r2SCAN gives a (112̄0)-oriented SnGeSeTe surface in R3m, #160 (6.3-Å-thick slab) a mean nearest-neighbour (NN) spacing of 2.642 angstrom, a slab thickness between the outermost nuclei of 4.208 angstrom and a minimum nearest-neighbour distance of 2.533 angstrom.
PBEsol predicts that a (100) film of LaZnGa3 (about 9 Å thick, with Al for the outermost Ga) has a mean nearest-neighbour (NN) spacing of 2.689 angstrom, a thickness d from the bottommost to the topmost atom of 6.875 angstrom and a nearest-neighbour distance from a substitution site to the rest of the slab of 2.568 angstrom.
r2SCAN predicts that the (001) surface of Sc2GaSn3 in I41/amd (7.5 Å film) has a mean nearest-neighbour (NN) spacing of 2.962 angstrom, a slab thickness between the outermost nuclei of 5.628 angstrom and a minimum nearest-neighbour distance of 2.938 angstrom.
PBEsol predicts that a slab cut parallel to the (001) plane of NiTi₃ (ca. 8 Å thick, outermost nickel exchanged for copper) has a mean nearest-neighbour (NN) spacing of 2.501 angstrom, a thickness d from the bottommost to the topmost atom of 6.163 angstrom and a nearest-neighbour distance from a substitution site to the rest of the slab of 2.509 angstrom.
r2SCAN predicts that a (1 1 0)-oriented AlFe₃Si₂ surface in P4/mmm, #123 (5.8-Å-thick slab) (remark: doubtful) has a mean nearest-neighbour (NN) spacing of 2.375 angstrom, a slab thickness between the outermost nuclei of 4.111 angstrom and a minimum nearest-neighbour distance of 2.341 angstrom.
HSE06 gives a (0 1 0)-oriented Si₄C₃Ge surface in Pmc2₁, #26 (11.3-Å-thick slab) a mean nearest-neighbour (NN) spacing of 1.929 angstrom, a slab thickness between the outermost nuclei of 10.41 angstrom and a minimum nearest-neighbour distance of 1.747 angstrom.
r2SCAN gives the (101) surface of V5Cr4Zn in P4/mmm (11.4 Å film) a mean nearest-neighbour (NN) spacing of 2.410 angstrom, a slab thickness between the outermost nuclei of 10.36 angstrom and a minimum nearest-neighbour distance of 2.248 angstrom.
r2SCAN predicts that a (1 0 1)-oriented ZnAg₄Ca₅ surface in P4/mmm, #123 (7.2-Å-thick slab) has a mean nearest-neighbour (NN) spacing of 2.951 angstrom, a slab thickness between the outermost nuclei of 6.120 angstrom and a minimum nearest-neighbour distance of 2.488 angstrom.